With MACE-MPA-0 (machine-learned potential), we obtain for As(S) (site 1 of 2) in Cd5S3Se2 (space group Cm) (1 in 9) a substitution energy E_sub of 1.37 eV. With HSE06, we obtain for the (11-20) surface of SrPuO4 (space group R-3m) (7.8 Å film) (remark: doubtful) a computed E_g of 1.24 eV. With rMS-RPBEl, we obtain for the (1 1 0) surface of Sc3AgIn2 (space group P4/mmm) (7.1 Å film) a work function Φ of 3.68 eV. With LDA, we obtain for Au(Cu) in Ca2Pt3CuGa4 (space group P-4m2) (1 in 4) a near-Fermi-level density of states (DOS, window half-width ≈ 0.4 eV) of 0.468 states/eV per atom.